{"formula": "low-density amorphous InGaZnO4 (5.53 g/cm³)", "case": "Ga atom (bonded to 4 O; 3.37 Å from the defect) at an O vacancy (charge 0; the missing O was bonded to 1 In, 2 Ga and 1 Zn; nearest metals Ga at 1.7 Å, Zn at 1.8 Å, In at 2.4 Å, Ga at 2.5 Å and Ga at 3.4 Å)", "xc": "r2SCAN", "remark": "not checked against measurements; a learned potential made the glass; with the core hole its sign may differ", "initial-state Ga 1s core-level shift (CLS) from the mean Ga binding energy in the defect-free film [eV]": -0.16, "Ga 1s binding energy shift without final-state effects, relative to the same atom in the absence of the defect [eV]": 0.05}